GGA-PBE predicts that MgMnOS (space group Cm) (+3.6% uniaxial strain along [100]) has a lattice parameter along the a axis of 6.290 Å, a lattice constant b of 3.228 Å, a c-axis length of 6.232 Å, a crystal density of 3.707 g/cm3, a mean nearest-neighbour distance of 2.239 Å and a shortest Mn–neighbor distance in the first coordination shell of 2.282 Å.